Simulation summary

Task: estimate the rev-vdW-DF2 result for Mo2Nb2CN3 in P3m1.
Answer: DOS near E_F (about ±0.2 eV) 0.271 states/eV per atom

Task: estimate the GGA-PBEsol result for ordered In0.75Al0.25Sb in P3m1.
Answer: bulk elastic modulus 41 GPa

Q: What does r²SCAN give for Ga3P2As in Cm?
A: The harmonic mean of the directional hole effective masses is 0.238 mₑ.

Q: What does GGA-PBEsol give for the cadmium aluminum gallium sulfide CdAlGaS4 in I-4 ((110)-plane biaxial strain: -3%, cell clamped out of plane)?
A: The harmonic mean of the directional hole effective masses is 0.448 mₑ, the elastic strain energy is 13.80 meV/atom and the average in-plane stress (tensile positive) is -3.369 GPa.

Task: estimate the GW (G0W0@PBEsol) result for Ca2NH (calcium nitride hydride) in P-3m1 (constrained to the Ca2NF lattice).
Answer: computed minimum direct energy gap 2.622 eV

Q: What does GGA-PBEsol give for LaCo3B4O12 in R32 (+3% biaxial strain in the (0001) plane, other dimensions held)?
A: The CBM effective mass is 1.62 mₑ.

Q: What does GGA-PBE give for MnCoPd2 in Pmmm?
A: The DOS near E_F (about ±0.2 eV) is 0.840 states/eV per atom, the average Fermi velocity is 3.012 10⁵ m/s, the spin polarisation in the vicinity of the Fermi level is -63.08 % and the maximum site-projected spin moment is 3.724 Bohr magnetons.

Task: estimate the GGA-PBEsol result for the lead cadmium telluride PbCdTe2 in P3m1.
Answer: lowest optical-branch frequency at the BZ center (negative for an imaginary mode) 10.04 1/cm

Q: What does SevenNet-l3i5 (machine-learned potential) give for CGeSi4 in Imm2 (-1.5% uniaxial strain along [100]) (remark: doubtful: it relaxed to a cell whose proportions differ from the given one's by over 8%)?
A: The V/N is 17 Å³/atom.

Task: estimate the AM05 result for AlYBN3 in P3m1.
Answer: harmonic mean of the directional hole effective masses 0.888 mₑ

Q: What does PBE+U give for the barium chromium nickel oxide BaCrNiO4 in Pmmn?
A: The enthalpy of formation is -2.1 eV per atom.

Task: estimate the HSE result for Te3MoO12 in P4/mmm.
Answer: computed minimum direct energy gap 1.527 eV

Task: estimate the PET-OMAD-S+D3(BJ) (machine-learned potential) result for ZrSiC2 in P63mc ((0001)-plane biaxial strain: +2.4%).
Answer: elastic strain energy 13.74 meV/atom and average in-plane stress (tensile positive) 6.939 GPa

Q: What does MACE-MPA-0 (machine-learned potential) give for ordered Ga0.5In0.5As0.25Sb0.75 in Pm?
A: The Voigt–Reuss–Hill shear modulus is 21.44 GPa, the E_VRH is 55.52 GPa, the Voigt-Reuss-Hill Poisson ratio ν_VRH is 0.295, the estimated Vickers hardness (empirical correlation) is 3.237 GPa, the polycrystalline longitudinal sound velocity is 3.711 km/s and the isotropic aggregate V_S is 2.001 km/s.

Q: What does GFN1-xTB (tight binding) give for MoSSe in P-6m2 (ordered, space group P-6m2, 30% unlike pairs) (remark: doubtful: it relaxed to a cell whose proportions differ from the given one's by over 8%)?
A: The V/N is 19 Å³/atom.

Q: What does GGA-PBEsol give for the strontium niobium titanium oxide Sr2NbTiO6 in P4/mmm (-1% strain applied along the [001] axis)?
A: The V/N is 13 Å³/atom.